DFT results

ZnRhTe in F-43m, on the lattice of MnRhTe by LDA → density of electronic states g(E) within roughly 0.2 eV on either side of the Fermi level 0.470 states/eV per atom, mean Fermi velocity ⟨v_F⟩ 6.241 10⁵ m/s
CoCuAl6 in P-6m2 by LDA (remark: doubtful) → density of electronic states g(E) within roughly 0.2 eV on either side of the Fermi level 0.409 states/eV per atom
alpha-Hg in R-3m by HSE03 → density of electronic states g(E) within roughly 0.2 eV on either side of the Fermi level 0.292 states/eV per atom, single-crystal elastic constant C11 29.60 GPa, single-crystal elastic constant C12 19.49 GPa, single-crystal elastic constant C13 20.72 GPa, single-crystal elastic constant C33 16.94 GPa, single-crystal elastic constant C44 9.56 GPa [measured: C11 36 GPa (rhombohedral, single crystal, 83 K, adiabatic), C12 28.9 GPa (rhombohedral, single crystal, 83 K, adiabatic), C13 30.3 GPa (rhombohedral, single crystal, 83 K), C33 50.5 GPa (rhombohedral, single crystal, 83 K, adiabatic), C44 12.9 GPa (rhombohedral, single crystal, 83 K, adiabatic)]
beta-W-type Nb3In, +2% biaxial strain parallel to (001), zero out-of-plane strain by r2SCAN → density of electronic states g(E) within roughly 0.2 eV on either side of the Fermi level 1.522 states/eV per atom, ΔE vs. the undeformed cell 14.96 meV atom⁻¹, mean biaxial stress (tension positive) 6.454 GPa
nickeline (NiAs), +3% equibiaxial strain in (10-10) by revTPSS → density of electronic states g(E) within roughly 0.2 eV on either side of the Fermi level 0.539 states/eV per atom, mean Fermi velocity ⟨v_F⟩ 5.709 10⁵ m/s, ΔE vs. the undeformed cell 13.18 meV atom⁻¹, mean biaxial stress (tension positive) 5.184 GPa
monoclinic W2P3 in C2/m by r2SCAN → density of electronic states g(E) within roughly 0.2 eV on either side of the Fermi level 0.303 states/eV per atom
hexagonal TaAl2 in P6422 by optB86b-vdW → density of electronic states g(E) within roughly 0.2 eV on either side of the Fermi level 0.693 states/eV per atom
monoclinic Li7Cu in C2/m by MS-PBEl → density of electronic states g(E) within roughly 0.2 eV on either side of the Fermi level 0.417 states/eV per atom